F-43m GaN (110)/Cmcm Sr2Ta2O7 (010) interface / r²SCAN+rVV10 with HSE06 band edges / valence band offset Ev(film) − Ev(substrate) 1.51 eV / conduction band offset Ec(film) − Ec(substrate) 0.152 eV
Fm-3m Pt (110) grown on I-42d AgGaSe2 (101), fit 3 / r²SCAN+rVV10 / d_min (film–substrate) 2.42 Å / interfacial dipole shift 0.508 eV